Formula & Space group & System & Method & Remark & Result \\
\hline
Zr₃SiN & No. 63 & - & r²SCAN & - & average DOS within approximately ±0.4 eV of the Fermi level 0.448 states/eV per atom \\
YMn₄Al₈ & No. 139 & Fe incorporated on the Mn sublattice, 12.5% Fe-doped & GGA-PBEsol & doubtful: the cell isn't fully relaxed & average DOS within approximately ±0.4 eV of the Fermi level 0.741 states/eV per atom; spin polarisation near the Fermi level -0.76 %; net spin magnetic moment per cell 13.23 Bohr magnetons; largest local spin magnetic moment μ_spin 1.948 Bohr magnetons \\